HSE12 gives orthorhombic KAgO$_2$ [Pmmm] (-2% equibiaxial strain in (001)) a theoretical smallest valence-to-conduction band gap at the same k-point of 3.458 eV.